Calculations on HfGeTi₂O₈ (space group Pmm2, orthorhombic) ([010]–[001] shear strain: +2.25%) with GLLB-SC yield a calculated band-gap energy of 4.30 eV.

With LDA, we obtain for cubic indium(III) phosphide (space group F4̄3m, cubic) (-3% strain along the [110] axis, no transverse cell relaxation) a calculated lowest direct bandgap of 0.233 eV. As measured, unstrained InP (F-43m) has a band gap of 1.34 eV (298 K).